{"formula": "ordered BeS₀.₅Se₀.₅", "sg": "P-4m2, No. 115", "xc": "PET-OMat-S (machine-learned potential)", "average volume per atom [Å^3/atom]": 15.9}
{"formula": "Ta₄NbW", "sg": "C2/m, No. 12", "case": "(010) in-plane biaxial strain of +1.6%", "xc": "DFT (PBEsol)", "average volume per atom [Å^3/atom]": 17.5}